Computed values

scission of surface-bound CH$_{3}$NCH into surface-bound CH$_{3}$N and CH on the Si/Ti termination of Ti$_{5}$Si$_{3}$(0001) by r2SCAN+rVV10//rev-vdW-DF2 (remark: the same calculation in rev-vdW-DF2 missed its lab check; run without spin, with rev-vdW-DF2's change with spin added; the program warned about an electronic state) → activation barrier from the adsorbed reactant 1.13 eV
In-Ga-O in the amorphous phase (In:Ga at. ratio 2:1), O atom (neighbours Ga at 1.93 Å (which has 5 O), In at 2.11 Å (6 O), In at 2.18 Å (5 O); 1.87 Å from the defect) at an O vacancy (charge +2; the missing O was bonded to 3 In and 1 Ga; nearest metals Ga at 2.1 Å, In at 2.2 Å, In at 2.6 Å, In at 2.6 Å and Ga at 3.3 Å) by r2SCAN with a full core hole (remark: such values missed their lab check; a learned potential made the glass) → shift of the onset of the O K-edge absorption (relative to the same atom without the defect) -0.14 eV, shift of the centroid of the O K-edge absorption (relative to the same atom without the defect) 0.03 eV